Calculated properties

DFT-r2SCAN run on CsRbH2Cl4 (I422), (100) surface, 10.7 Å film finished: γ_surf = 0.12 J/m²
DFT-HSE06 run on Zr3N(10-10) (R-3c), 8.1-Å-thick slab (remark: doubtful: it includes the strain energy of another functional's geometry) finished: γ_surf = 2.08 J/m²
DFT-PBEsol run on Bi(10-10) (P6_3/mmc), 9.3-Å-thick slab finished: γ_surf = 0.24 J/m²; vs lab value: Bi (phase not stated): mean surface energy 0.501 J/m² (509 to 518 K)
DFT-HSE06 run on V4Al3(100) (I4/mmm), 4.7-Å-thick slab (remark: doubtful: it includes the strain energy of another functional's geometry) finished: γ_surf = 2.45 J/m²
r2SCAN+SOC run on Zr2IrP(001) (P2_1/m), 7.1-Å-thick slab (remark: doubtful: it includes the strain energy of another functional's geometry) finished: γ_surf = 1.83 J/m²
PET-OMat-S (machine-learned potential) run on Ta5Mo2(001) (C2/m), 7.2-Å-thick slab finished: γ_surf = 2.88 J/m²
r2SCAN+rVV10 run on RuNi4Al5(100) (C2/m), 11.8-Å-thick slab (remark: doubtful: it includes the strain energy of another functional's geometry) finished: γ_surf = 2.34 J/m²
DFT-r2SCAN run on CaLa4Ag5(110) (P4/mmm), 10.5-Å-thick slab finished: γ_surf = 0.78 J/m²
DFT-r2SCAN run on Ag2HgGeSeTe3(010) (Cm), 8.9-Å-thick slab finished: γ_surf = 0.29 J/m²
DFT-PBEsol run on Sr3Ga2O6(101) (I4/mmm), 7.6-Å-thick slab finished: γ_surf = 0.85 J/m²
DFT-HSE06 run on YAgAl4Ge2 (R-3m), (11-20) surface, 8.4 Å film (remark: doubtful: it includes the strain energy of another functional's geometry) finished: γ_surf = 1.06 J/m²
PET-OMat-S (machine-learned potential) run on NaCuF3 (Pnma), (100) surface, 8.3 Å film finished: γ_surf = 0.28 J/m²
DFT-HSE06 run on Ti4N3(100) (I4/mmm), 8.4-Å-thick slab (remark: doubtful: it includes the strain energy of another functional's geometry) finished: γ_surf = 1.62 J/m²
PBEsol+SOC run on Li3CeSb2(10-10) (P-3m1), 15.7-Å-thick slab finished: γ_surf = 1.01 J/m²
MACE-MPA-0 (machine-learned potential) run on MgHg2Te3 (Cmc21), (100) surface, 13.7 Å film finished: γ_surf = 0.06 J/m²
DFT-HSE06 run on NaCuBrI(11-20) (P3m1), 8.7-Å-thick slab finished: γ_surf = 0.09 J/m²